Simulation summary

* Cu4Al3 (R-3m): MACE-MPA-0 (machine-learned potential) polycrystalline shear modulus in the Voigt-Reuss-Hill approximation 36.99 GPa, Young's modulus (Voigt–Reuss–Hill average) 99.23 GPa, second-order elastic constant C11 161.4 GPa, second-order elastic constant C12 88.83 GPa, second-order elastic constant C13 72.39 GPa, second-order elastic constant C33 150.5 GPa
* InAlO₃ (indium aluminum oxide) (R3c): SevenNet-0+D3(BJ) (machine-learned potential) polycrystalline shear modulus in the Voigt-Reuss-Hill approximation 86.93 GPa, Young's modulus (Voigt–Reuss–Hill average) 222.8 GPa, second-order elastic constant C11 343.4 GPa, second-order elastic constant C12 149.3 GPa, second-order elastic constant C13 94.26 GPa, second-order elastic constant C33 222.2 GPa
* Eu3Zn6As4P2 (C2/m): MACE-MPA-0 (machine-learned potential) polycrystalline shear modulus in the Voigt-Reuss-Hill approximation 32.45 GPa, Young's modulus (Voigt–Reuss–Hill average) 82.78 GPa, highest Γ-point phonon frequency of the simulation cell 269.1 cm^-1, enthalpy of mixing ΔH_mix from the P3̄m1 end members EuZn₂P₂ and EuZn₂As₂ 1.656 meV atom⁻¹, ν_VRH 0.276, polycrystalline longitudinal elastic wave velocity v_l 4.086 km/s
* ZrTi₃VN₅ (zirconium titanium vanadium nitride) (I4mm): MACE-MPA-0 (machine-learned potential) polycrystalline shear modulus in the Voigt-Reuss-Hill approximation 128.4 GPa, Young's modulus (Voigt–Reuss–Hill average) 328.6 GPa, second-order elastic constant C11 436.8 GPa, second-order elastic constant C12 196.6 GPa, second-order elastic constant C13 139.4 GPa, second-order elastic constant C33 415.0 GPa
* In₂Ga₃AlN₆ (indium gallium aluminum nitride) (P3m1): PET-OMat-S (machine-learned potential) polycrystalline shear modulus in the Voigt-Reuss-Hill approximation 84.00 GPa, Young's modulus (Voigt–Reuss–Hill average) 211.9 GPa, second-order elastic constant C11 261.7 GPa, second-order elastic constant C12 91.90 GPa, second-order elastic constant C13 76.89 GPa, second-order elastic constant C33 318.2 GPa
* Mg₂H₄MoWO₁₀ (P1): PET-OMAD-S (machine-learned potential) polycrystalline shear modulus in the Voigt-Reuss-Hill approximation 29.03 GPa, Young's modulus (Voigt–Reuss–Hill average) 74.10 GPa, highest Γ-point phonon frequency of the simulation cell 3458 cm^-1, enthalpy of mixing ΔH_mix from the P1̄ end members MgH₂MoO₅ and MgH₂WO₅ 0.007 meV atom⁻¹, ν_VRH 0.276, polycrystalline longitudinal elastic wave velocity v_l 4.941 km/s
* HfMoCN (P3m1): MACE-MPA-0 (machine-learned potential) polycrystalline shear modulus in the Voigt-Reuss-Hill approximation 94.59 GPa, Young's modulus (Voigt–Reuss–Hill average) 253.0 GPa, second-order elastic constant C11 432.1 GPa, second-order elastic constant C12 162.9 GPa, second-order elastic constant C13 142.3 GPa, second-order elastic constant C33 585.9 GPa
* Hf₅Zr₂N₇ (hafnium zirconium nitride) (Immm): MACE-MPA-0 (machine-learned potential) polycrystalline shear modulus in the Voigt-Reuss-Hill approximation 127.5 GPa, Young's modulus (Voigt–Reuss–Hill average) 330.5 GPa, ν_VRH 0.296
* HfZrI8 (P2): PET-MAD-S 1.6+D3(BJ) (machine-learned potential) polycrystalline shear modulus in the Voigt-Reuss-Hill approximation 8.07 GPa, Young's modulus (Voigt–Reuss–Hill average) 19.74 GPa, highest Γ-point phonon frequency of the simulation cell 222.0 cm^-1, enthalpy of mixing ΔH_mix from the P2/c end members HfI₄ and ZrI₄ -1.136 meV atom⁻¹
* HfZrGe₂S₂ (P4mm): PET-MAD-S 1.6 (machine-learned potential) polycrystalline shear modulus in the Voigt-Reuss-Hill approximation 74.00 GPa, Young's modulus (Voigt–Reuss–Hill average) 184.8 GPa, second-order elastic constant C11 199.9 GPa, second-order elastic constant C12 86.83 GPa, second-order elastic constant C13 74.07 GPa, second-order elastic constant C33 235.4 GPa
* CoNiGeSi (P2₁/m): PET-OMat-S (machine-learned potential) polycrystalline shear modulus in the Voigt-Reuss-Hill approximation 64.58 GPa, Young's modulus (Voigt–Reuss–Hill average) 170.9 GPa
* TiAuCu₂ intermetallic (P4/mmm): PET-OMat-S (machine-learned potential) polycrystalline shear modulus in the Voigt-Reuss-Hill approximation 35.32 GPa, Young's modulus (Voigt–Reuss–Hill average) 97.49 GPa, second-order elastic constant C11 147.5 GPa, second-order elastic constant C12 138.5 GPa, second-order elastic constant C13 117.6 GPa, second-order elastic constant C33 177.1 GPa